DFT results

otherwise H-covered Si(110), reaction SiH2Cl2(g) → SiH2Cl* + Cl* (dissociative adsorption; SiH2Cl goes to the Ge atom and Cl to the Si atom) at two bonded surface atoms (bare Si and bare Ge), 1.25 nm² cell; r2SCAN+rVV10; transition-state interatomic distance of the Si–Ge bond made in the reaction: 2.82 angstrom; transition-state interatomic distance of the Cl–Si bond made in the reaction: 2.31 angstrom; TS bond length of the Si–Cl bond that is cleaved: 2.27 angstrom; lower bound on the size of the imaginary frequency along the reaction coordinate at the TS: 74 cm⁻¹